| compound | symmetry | system | functional | remark | result |
|---|---|---|---|---|---|
| diamond cubic Si | Fd-3m | Se on Si's site next to a vacancy of Si, charge -1, spin 1/2, about Cs symmetry, nucleus: Si with 4 Si at 2.36 to 2.38 Å, 6.22 Å from the atom with the most spin, mean of 2 alike | r2SCAN on HSE06 geometries | sensitive to the k-mesh | integrated spin magnetization in the atom's Voronoi volume 0.016 electrons |
| Au_5 supported on single-layer h-BN | - | lowest form found, unreacted with the surface | rev-vdW-DF2 | the same calculation in r2SCAN+rVV10 missed its lab check | island binding energy per atom with respect to well-separated adatoms (> 0 if bound) 1.51 eV; energy cost of splitting off one atom as an isolated adatom 1.52 eV; formation energy per atom relative to the bulk metal 1.48 eV; E$_{bind}$ per atom, free-atom reference (positive = stable) 1.89 eV; reaction energy for dissociation into adsorbed fragments of 3 and 2 atoms 1.42 eV |
| indium gallium zinc oxide (InGaZnO$_{4}$) | P2/m | zinc vacancy adjacent to an interstitial hydrogen atom, Ga and Zn ordered in rows, charge -1, Cs symmetry, local vibrational mode: the 3rd highest of 3, a bend or wag of H across its bond to O | r²SCAN | - | Δω$_{harm}$ (¹⁶O → ¹⁸O at an O site 0.98 Å from the defect H) -3.9 cm⁻¹ |
| amorphous ternary oxide containing indium and zinc in a mole ratio of 1 to 3 | - | O atom (bonded to 1 In and 3 Zn; 3.53 Å from the defect) at an O vacancy holding two H (charge +2; as one H on metal and a hydroxyl; the missing O was bonded to 2 In and 2 Zn; nearest metals Zn at 1.8 Å, Zn at 2.3 Å, In at 2.5 Å, In at 2.6 Å and Zn at 2.8 Å) | r²SCAN | such values missed their lab check; a learned potential made the glass | nuclear quadrupole coupling constant C_Q of ¹⁷O -2.55 MHz; quadrupole asymmetry parameter η 0.23 |
| HfO$_{2}$:(Nb,N) in the polar Pca2₁ phase, 12.5% cation-site Nb and 6.25% anion-site N | - | stress-free, one quasi-random Hf28Nb4O60N4 cell, single domain, axis 1 the long one and 3 along the polarization as counted from fluorite | PBEsol | not checked against measurements | piezoelectric strain constant d$_{33}$ -1.2 pm/V; piezoelectric strain constant d$_{31}$ -3.4 pm/V; piezoelectric strain constant d$_{32}$ -1.9 pm/V; piezoelectric strain constant d$_{15}$ -4.0 pm/V; piezoelectric strain constant d$_{24}$ 8.0 pm/V; piezoelectric strain coefficient d33,f of a laterally clamped film, along c -2.86 pm/V |
| zincblende GaP | - | tungsten at the gallium position, charge +1, 2 unpaired electrons, no free-carrier scattering, 1e20 defects/cm³ | PBEsol (partly with r2SCAN force constants) + T-matrix and Boltzmann transport | the same calculation in r2SCAN missed its lab check on dopants that give free carriers; the defect's scattering is probably a little low; leaves out scattering by the defect's spin or reorientation; from a small supercell, whose images affect the defect strongly | average defect scattering rate of 0.5 THz phonons from the force-constant difference alone 0.0074 ns⁻¹; average defect scattering rate of 1 THz phonons from the force-constant difference alone 0.15 ns⁻¹; average defect scattering rate of 1.5 THz phonons from the force-constant difference alone 1.2 ns⁻¹; average defect scattering rate of 2 THz phonons from the force-constant difference alone 7.3 ns⁻¹; average defect scattering rate of 3 THz phonons from the force-constant difference alone 37 ns⁻¹ |
| surface decomposition of CHOH* to COH* + H* on the Si termination of Mo$_{5}$Si$_{3}$(110) | - | - | harmonic transition-state theory on r2SCAN+rVV10//rev-vdW-DF2 | the same calculation in rev-vdW-DF2 missed its lab check on barriers | log10 of the forward rate coefficient in s⁻¹ at 200 °C 9.8; log10 of the forward rate coefficient in s⁻¹ at 300 °C 10.5; log10 of the forward rate coefficient in s⁻¹ at 400 °C 11.0; log10 k$_{b}$ (s⁻¹ per site, unit coverages) at 300 °C 4.2 |
| β-Si$_{3}$N$_{4}$ | P6$_{3}$/m | interstitial platinum atom, charge -1, spin 1/2, about C3h symmetry, nucleus: Si with 4 N at 1.72 to 1.74 Å, 3.97 Å from the atom with the most spin, mean of 6 alike | DD-PBE0 on HSE06 geometries | this charge is never the stable one; the isotropic part lacks core polarization | ²⁹Si a$_{iso}$ 0.33 MHz; ²⁹Si anisotropic HFCC A$_{aniso}$ (A∥ = A$_{iso}$ + 2A_aniso) -0.34 MHz |
| vacancy-compensated Nd-doped Pca2₁ HfO$_{2}$, Nd on 6.25% of cation sites and vacancies on 1.56% of O sites | - | (111) film at +2% biaxial strain, one quasi-random Hf30Nd2O63 cell, single domain, axis 1 the long one and 3 along the polarization as counted from fluorite | PBEsol | not checked against measurements | piezoelectric tensor element e33 -1.59 C m⁻²; piezoelectric tensor element e31 -2.70 C m⁻²; piezoelectric tensor element e32 -1.92 C m⁻²; piezoelectric tensor element e15 -0.47 C m⁻²; piezoelectric tensor element e24 0.65 C m⁻² |
| formation of the AsCl$_{2}$⁺/O⁻ ion pair in electron collisions with free AsOCl$_{2}$ molecules | - | - | CCSD(T)//ωB97X-D3(BJ) | not checked against measurements | reaction threshold energy from thermochemistry at 0 K 10.52 eV |
| loss of a neutral I atom from gaseous PtI⁻ to give Pt⁻ | - | - | ωB97M-V//ωB97X-D3(BJ) | not checked against measurements; unsure, as CCSD(T) disagrees; includes a large, rough spin-orbit shift | dissociation energy at 0 K 2.83 eV |
| intermetallic Al$_{2}$Ca | Fd-3m | 0.2 at.% excess Al | PBEsol + dilute-defect thermodynamics | the same calculation in r2SCAN missed its lab check on diffusion in compounds | effective activation energy for Al vacancy-mediated diffusion at 300 °C (formation + migration) 2.54 eV; effective activation energy for Ca vacancy-mediated diffusion at 300 °C (formation + migration) 1.45 eV; apparent diffusion activation energy at 300 °C, Al antisite–vacancy complex mechanism, formation plus migration 1.77 eV; apparent diffusion activation energy at 300 °C, Ca antisite–vacancy complex mechanism, formation plus migration 5.47 eV; effective activation energy for divacancy-mediated diffusion at 300 °C (formation + migration) 3.08 eV; Q$_{eff}$ (300 °C, Al interstitial, formation + migration) 2.65 eV |